According to HISS, a near-interface Si dangling bond with three C neighbours at nitrided SiO2 on the (0001) and (000-1) faces of 4H-SiC (0.7 Å into the 4H-SiC from interface 1, the Si face, (0001), of 4H-SiC against nitrided SiO2, total charge 0, reaction: Si• + H2O → Si-OH + H) (remark: one path at one site in one model; the bonds that change differ from those named; not checked against measurements) has an energy of the initial state relative to the neutral dangling bond alone and H2O in the gas of 0.01 eV, an energy of the transition state relative to the neutral dangling bond alone and H2O in the gas of 1.09 eV and an energy of the final state relative to the neutral dangling bond alone and H2O in the gas of -0.02 eV.
At the r²SCAN+rVV10 level, a Si dangling bond (backed by two Si and one O) near the interface of HfO2/SiO2 on Si(001) (0.5 Å into the Si from interface 4, the lower (001) face of Si against SiO2, total charge 0, reaction: Si• + H2O → Si-OH + H) (remark: one path at one site in one model; the released atom ends up bonded, not free; not checked against measurements) shows an energy of the initial state relative to the neutral dangling bond alone and H2O in the gas of -1.57 eV, an energy of the transition state relative to the neutral dangling bond alone and H2O in the gas of -0.15 eV and an energy of the final state relative to the neutral dangling bond alone and H2O in the gas of -1.71 eV.
According to r²SCAN+rVV10, an undercoordinated Si atom with three O neighbours near the interface in model 2 of SiO2 on Si(001) (2.6 Å into the amorphous SiO2 from interface 1, total charge 0, reaction: Si• + H2O → Si-OH + H) (remark: one path at one site in one model; not checked against measurements) has an energy of the initial state relative to the neutral dangling bond alone and H2O in the gas of -0.47 eV, an energy of the transition state relative to the neutral dangling bond alone and H2O in the gas of 0.52 eV and an energy of the final state relative to the neutral dangling bond alone and H2O in the gas of -0.87 eV.
According to r²SCAN+rVV10, a Si dangling bond (backed by two Si and one Ge) near the interface of HfO2/SiO2 on Si0.75Ge0.25(001) strained to Si (0.4 Å into the Si0.75Ge0.25 from interface 1, the upper (001) face of Si0.75Ge0.25 against SiO2, total charge 0, reaction: Si• + H2O → Si-OH + H) (remark: one path at one site in one model; the released atom ends up bonded, not free; an end point may not be fully relaxed; the start differs between HSE06 and r2SCAN; not checked against measurements) has an energy of the initial state relative to the neutral dangling bond alone and H2O in the gas of -0.39 eV.
At the RPBE level, an unsaturated bond on a Si atom bonded to three O atoms, close to the interface of SiO2 on Si0.75Ge0.25(110) strained to match Si (4.3 Å into the amorphous SiO2 from interface 2, total charge 0, reaction: Si• + H2O → Si-OH + H) (remark: one path at one site in one model; an end point may not be fully relaxed; not checked against measurements) shows an energy of the initial state relative to the neutral dangling bond alone and H2O in the gas of 0.58 eV, an energy of the transition state relative to the neutral dangling bond alone and H2O in the gas of 0.62 eV and an energy of the final state relative to the neutral dangling bond alone and H2O in the gas of 0.15 eV.